Mg$_{2}$Y$_{4}$MnCrB$_{2}$ (I4/mmm, No. 139) | HSE06 (remark: doubtful: the cell and its end members may not have kept one structure) | energy of mixing from MgY2CrB and MgY2MnB in the P4/mmm structure: -6.086 meV/atom